- AuSbTeSe (R3m): r2SCAN cell parameter a 4.200 Å, unit-cell edge length c 19.80 Å, calculated density 8.653 g cm⁻³, mean nearest-neighbor separation 2.882 Å
- RuPdSi₂ (P2₁/m, No. 11): PBE ΔEf -0.6 eV per atom
- SnGeBi₄Se₈, freestanding sheet: PBE (remark: doubtful) work function 5.7 eV
- In₅GaP₃As₃ (P3m1, No. 156): r2SCAN hole eff. mass (directional harmonic avg.) 0.114 m₀
- Na3As-type K₃Sb: LDA calculated minimum direct energy gap 0.492 eV; vs measured: band gap = 1.1 eV (α)
- rock-salt TaC (Fm-3m): rev-vdW-DF2 density of states N(E) averaged over approximately EF ± 0.2 eV 0.319 states/eV per atom, average Fermi velocity 9.461 10⁵ m/s
- B₆N₅P (Cm, No. 8): LDA hole eff. mass (directional harmonic avg.) 0.347 m₀
- ZrBr₄ (P2/c, No. 13): r²SCAN+D3(BJ) calculated density 4.190 g cm⁻³, mean nearest-neighbor separation 2.550 Å, cell parameter a 6.706 Å, unit-cell edge length b 7.810 Å, unit-cell edge length c 6.567 Å, lattice parameter β (conventional cell) 108.8 deg; vs measured: ZrBr4 (cubic, Pa-3): density = 3.98 g/cm³ (298 K)
- CoB (Pnma, No. 62), +2% uniaxial deformation along [100]: PBEsol strain energy per atom 2.809 meV atom⁻¹, applied uniaxial stress (σ > 0 for tension) 5.435 GPa
- Al₂InScO₆ (R3, No. 146), -1.5% uniaxial deformation along [0001]: PBE cell parameter a 5.168 Å, unit-cell edge length c 13.23 Å, calculated density 5.041 g cm⁻³, mean nearest-neighbor separation 1.938 Å, shortest center-to-vertex distance in the Al coordination polyhedron 1.893 Å, largest Al–ligand distance in the first coordination shell 2.000 Å
- CSi₄ (C2, No. 5): PBEsol volume 15 Å3/atom
- VSnS2Se2 (P3m1), +1.6% biaxial strain in the (0001) plane: r²SCAN+D3(BJ) strain perpendicular to the (0001) plane -1.585 %